Computed values

crystal & system & functional & remark & result \\
\hline
a free-standing (100) film of 6 cation layers cut from β (C2/m) Ga2O3 & indexed on a 12.2 × 3.0 × 5.8 Å cell, 2×1 cell, bare, doped with 1 In for Ga per 35 Å² cell, dopants in the second cation layer & r2SCAN+rVV10 & not checked against measurements & average bond-vector change from doping in cation layer 1, counting from the doped side 0.04 Å; average bond-vector change from doping in cation layer 2, counting from the doped side 0.11 Å; average bond-vector change from doping in cation layer 3, counting from the doped side 0.04 Å; average bond-vector change from doping in cation layer 4, counting from the doped side 0.00 Å; average bond-vector change from doping in cation layer 5, counting from the doped side 0.00 Å; average bond-vector change from doping in cation layer 6, counting from the doped side 0.00 Å \\
unsupported 6-cation-layer (001) slab cleaved from ferroelectric o-ZrO$_2$ (Pca21) & polar axis c, 1×2 cell, with 2 × (OH⁻ added on the positive face and H⁺ added on the negative face), doped with 2 N for O and 1 O vacancy per 53 Å² cell, dopants in the middle layers & r2SCAN+rVV10 & not checked against measurements; the doped film is only metastable & mean Δ bond vector, doped vs undoped, cation layer 1 from the positive end of the polarization 0.05 Å; mean Δ bond vector, doped vs undoped, cation layer 2 from the positive end of the polarization 0.06 Å; mean Δ bond vector, doped vs undoped, cation layer 3 from the positive end of the polarization 0.11 Å; mean Δ bond vector, doped vs undoped, cation layer 4 from the positive end of the polarization 0.26 Å; mean Δ bond vector, doped vs undoped, cation layer 5 from the positive end of the polarization 0.41 Å; mean Δ bond vector, doped vs undoped, cation layer 6 from the positive end of the polarization 0.36 Å \\
isolated slab with 6 metal-atom layers built from bulk P21/c HfO$_2$ in the (001) orientation & dopants in the second cation layer: 2 Nd for Hf and 1 O vacancy in a bare 2×1 cell of 53 Å² & r2SCAN+rVV10 & not checked against measurements & average bond-vector change from doping in cation layer 1, counting from the doped side 0.47 Å; average bond-vector change from doping in cation layer 2, counting from the doped side 0.55 Å; average bond-vector change from doping in cation layer 3, counting from the doped side 0.15 Å; average bond-vector change from doping in cation layer 4, counting from the doped side 0.05 Å; average bond-vector change from doping in cation layer 5, counting from the doped side 0.02 Å; average bond-vector change from doping in cation layer 6, counting from the doped side 0.01 Å \\
isolated slab with 6 metal-atom layers built from bulk P21/c ZrO$_2$ in the (-111) orientation & with 2 H2O taken up on each face, doped with 1 Ge for Zr per 44 Å² cell, dopants in the middle layers & r2SCAN+rVV10 & not checked against measurements & average bond-vector change from doping in the 1-from-surface cation layer, both-face mean 0.04 Å; average bond-vector change from doping in the 2-from-surface cation layer, both-face mean 0.08 Å; average bond-vector change from doping in the 3-from-surface cation layer, both-face mean 0.18 Å \\
a free-standing (100) film of 7 cation layers cut from rock salt (Fm-3m) MgO & 3×3 cell, bare, doped with 1 Sr for Mg per 79 Å² cell, dopants in the middle layers & r2SCAN+rVV10 & not checked against measurements & average bond-vector change from doping in the 1-from-surface cation layer, both-face mean 0.01 Å; average bond-vector change from doping in the 2-from-surface cation layer, both-face mean 0.02 Å; average bond-vector change from doping in the 3-from-surface cation layer, both-face mean 0.05 Å; average bond-vector change from doping in the 4-from-surface cation layer, both-face mean 0.09 Å \\
anatase TiO$_2$ (101) (bulk I41/amd, free-standing slab, 6 cation layers) & p(2×1), clean surfaces, 1 substitutional Al at Ti sites with 1 F at O sites per 39 Å² cell, dopants in the second cation layer from the surface & r2SCAN+rVV10 & not checked against measurements & average bond-vector change from doping in cation layer 1, counting from the doped side 0.04 Å; average bond-vector change from doping in cation layer 2, counting from the doped side 0.13 Å; average bond-vector change from doping in cation layer 3, counting from the doped side 0.02 Å; average bond-vector change from doping in cation layer 4, counting from the doped side 0.01 Å; average bond-vector change from doping in cation layer 5, counting from the doped side 0.01 Å; average bond-vector change from doping in cation layer 6, counting from the doped side 0.01 Å \\
a free-standing (101) film of 6 cation layers cut from tetragonal (P42/nmc) Hf0.5Zr0.5O2 & indexed on a 3.6 × 3.6 × 5.2 Å cell, Hf and Zr in alternate planes, with 2 H2O taken up on each face, doped with 2 Y for Hf and 1 O vacancy per 45 Å² cell, dopants in the outermost cation layer at the face with the higher vacuum level before doping & r2SCAN+rVV10 & not checked against measurements; sensitive to the arrangement of H & mean change on doping in the bond vectors of cation layer 1, counted from the face with the higher vacuum level before doping 0.56 Å; mean change on doping in the bond vectors of cation layer 2, counted from the face with the higher vacuum level before doping 0.25 Å; mean change on doping in the bond vectors of cation layer 3, counted from the face with the higher vacuum level before doping 0.09 Å; mean change on doping in the bond vectors of cation layer 4, counted from the face with the higher vacuum level before doping 0.03 Å; mean change on doping in the bond vectors of cation layer 5, counted from the face with the higher vacuum level before doping 0.01 Å; mean change on doping in the bond vectors of cation layer 6, counted from the face with the higher vacuum level before doping 0.00 Å \\
isolated slab with 6 metal-atom layers built from bulk P21/c HfO$_2$ in the (001) orientation & 2×1 cell, bare, 1 La_Hf + 1 H_i per 53 Å² cell, dopants in the outermost cation layer & r2SCAN+rVV10 & not checked against measurements & average bond-vector change from doping in cation layer 1, counting from the doped side 0.35 Å; average bond-vector change from doping in cation layer 2, counting from the doped side 0.10 Å; average bond-vector change from doping in cation layer 3, counting from the doped side 0.04 Å; average bond-vector change from doping in cation layer 4, counting from the doped side 0.02 Å; average bond-vector change from doping in cation layer 5, counting from the doped side 0.01 Å; average bond-vector change from doping in cation layer 6, counting from the doped side 0.01 Å \\